Calculated properties

r2SCAN+rVV10 predicts that O2/h-BN (freestanding monolayer) (molecularly adsorbed at 0.74 per nm²) has a d_min(O_ads···B_surf), nonbonded of 3.11 angstrom and a largest Δr(O–O) upon adsorption of 0.001 angstrom.